Calculated properties

Pb4SeTe3 in Pmmm, bismuth-on-lead substitution (site 2 of 3), site fraction 1/16
functional: mBEEF
remark: doubtful: it includes the strain energy of another functional's geometry
energy of substitution: 0.99 eV

TaPt9Ga2 in P4/mmm, neutral nitrogen in an interstitial position, 24-atom simulation cell
functional: HSE06
electronic density of states near the Fermi level (within about 0.4 eV): 0.337 states/eV per atom

Mg2ZnCd2O5 in Cm
functional: PBEsol
remark: doubtful
hole effective mass (harmonic mean over directions): 0.629 m₀

GeSi4O10 in Cm, fluorine-on-oxygen substitution (site 3 of 7), site fraction 1/20
functional: r2SCAN+D3(BJ)
calculated maximum gap around the Fermi energy: 3.264 eV
calculated energy separation between the highest filled and lowest empty states: 0.872 eV

In3SbS6 in P21/m
functional: rMS-RPBEl
electron effective mass: 0.46 m₀

Ti6Co7(10-11) slab in R-3m, slab thickness = 4.0 Å
functional: r²SCAN
remark: doubtful
surface formation energy: 2.53 J/m²

Ga5AlP6 in Pmm2, nitrogen-on-phosphorus substitution (site 1 of 4), site fraction 1/12
functional: r²SCAN
energy of substitution: 0.32 eV

Ti2Sn3Se10 in P-1, germanium-on-tin substitution (site 2 of 2), site fraction 1/6
functional: LDA
electronic density of states near the Fermi level (within about 0.4 eV): 0.441 states/eV per atom

Ba7LaBi2Se4 in Pm, closely spaced dopants
functional: HSE06
electronic density of states near the Fermi level (within about 0.4 eV): 0.570 states/eV per atom

Ca4Po3Te in Pm-3m
functional: PBEsol
heat of formation: -1.44 eV atom⁻¹

Ti2MnSe6 in C2/m, vanadium-on-titanium substitution, site fraction 1/6
functional: r2SCAN+rVV10
a-axis length: 13.50 Å
b-axis lattice constant: 3.525 Å
lattice parameter c: 8.616 Å
mean dopant–neighbour distance over the 6 closest atoms: 2.524 Å
change in average atomic volume: -1.032 %

HfZr5Au2N2 in I4/mmm
functional: r²SCAN
electronic density of states near the Fermi level (within about 0.4 eV): 0.607 states/eV per atom
G_VRH: 83.71 GPa
E_VRH: 216.1 GPa
Poisson's ratio (Hill): 0.290
v_L (polycrystal): 5.312 km s⁻¹
polycrystalline transverse sound velocity: 2.886 km s⁻¹